Computed values

crystal  space group  theory  magnetic moment per atom [μ_B/atom]
FeMoP  Pnma  PBEsol  0.00
NZr$_{2}$  P4$_{2}$/mnm  r2SCAN  0.00
Ag$_{4}$CaLa  Imm2  r2SCAN  0.00
BiO$_{7}$Y$_{3}$  Cmcm  r2SCAN  0.00
LiNpSb$_{2}$  P4/nmm  r2SCAN  0.00
Ga$_{2}$GeSe  I$\bar{4}$2d  r²SCAN+rVV10  0.00
Mg$_{2}$NiO$_{3}$  Immm  r²SCAN+rVV10  0.00
O$_{3}$Tl$_{2}$Zr  Pnma  r2SCAN  0.00